Calculated properties

r2SCAN+rVV10 predicts that K2PdBi2 in Cmcm has a bulk modulus B_0 of 20 GPa.